| Compound | System | Functional | Remark | Result |
|---|---|---|---|---|
| a free-standing (001) film of 8 cation layers cut from tetragonal (P42/nmc) HfO2 | indexed on a 3.6 × 3.6 × 5.2 Å cell, with 2 × (O replaced by 2 F) on each face per 25 Å² cell | r2SCAN+rVV10 | not checked against measurements; the film left that phase as it relaxed, and what it became depends on the search | average net cation charge from Bader analysis in cation layer 1 from the surface, mean of both surfaces 2.78 e; average net cation charge from Bader analysis in cation layer 2 from the surface, mean of both surfaces 2.66 e; average net cation charge from Bader analysis in cation layer 3 from the surface, mean of both surfaces 2.68 e; average net cation charge from Bader analysis in cation layer 4 from the surface, mean of both surfaces 2.67 e |
| free-standing (111) slab of polar orthorhombic (Pca21) Hf0.5Zr0.5O2 with 4 cation layers | polarization along c, alternating Hf and Zr planes, 1×2 supercell, 1 O²⁻ moved from the negative to the positive surface per 91 Å² cell | r2SCAN+rVV10 | not checked against measurements | cation Bader charge averaged over cation layer 1 (layer 1 at the positive polar face) 2.63 e; cation Bader charge averaged over cation layer 2 (layer 1 at the positive polar face) 2.66 e; cation Bader charge averaged over cation layer 3 (layer 1 at the positive polar face) 2.68 e; cation Bader charge averaged over cation layer 4 (layer 1 at the positive polar face) 2.64 e |
| free-standing ZrO2 slab (parent phase: monoclinic P21/c, orientation: (111), cation layers: 5) | each surface carrying 3 added NH3 per 49 Å² | r2SCAN+rVV10 | not checked against measurements | average net cation charge from Bader analysis in cation layer 1 from the surface, mean of both surfaces 2.64 e; average net cation charge from Bader analysis in cation layer 2 from the surface, mean of both surfaces 2.67 e; average net cation charge from Bader analysis in cation layer 3 from the surface, mean of both surfaces 2.67 e |
| isolated TiO2(100) slab of 6 cation planes built from the α-PbO2-like Pbcn phase | orientation given in the axes of a 4.5 × 5.5 × 4.9 Å cell, both faces clean | r2SCAN+rVV10 | not checked against measurements | average net cation charge from Bader analysis in cation layer 1 from the surface, mean of both surfaces 2.24 e; average net cation charge from Bader analysis in cation layer 2 from the surface, mean of both surfaces 2.35 e; average net cation charge from Bader analysis in cation layer 3 from the surface, mean of both surfaces 2.35 e |
| a free-standing (10-10) film of 12 cation layers cut from α (corundum, R-3c) Al2O3 | indexed on a 4.8 × 4.8 × 13.0 Å cell, with 3 H2O taken up on each face per 62 Å² cell | r2SCAN+rVV10 | not checked against measurements | average net cation charge from Bader analysis in cation layer 1 from the surface, mean of both surfaces 2.50 e; average net cation charge from Bader analysis in cation layer 2 from the surface, mean of both surfaces 2.51 e; average net cation charge from Bader analysis in cation layer 3 from the surface, mean of both surfaces 2.52 e; average net cation charge from Bader analysis in cation layer 4 from the surface, mean of both surfaces 2.52 e; average net cation charge from Bader analysis in cation layer 5 from the surface, mean of both surfaces 2.52 e; average net cation charge from Bader analysis in cation layer 6 from the surface, mean of both surfaces 2.52 e |
| free-standing rock-salt (Fm-3m) AlN(100) slab with 4 cation layers | without adsorbed species | r2SCAN+rVV10 | not checked against measurements | average net cation charge from Bader analysis in cation layer 1 from the surface, mean of both surfaces 2.44 e; average net cation charge from Bader analysis in cation layer 2 from the surface, mean of both surfaces 2.47 e |